[r2SCAN meta-GGA] IrNi7GeSi7 [No. 6], Zn at the Ni position (ZnNi) (site 7 of 7), substitution level 1/14: DOS within ~0.4 eV of E_F = 0.288 states/eV per atom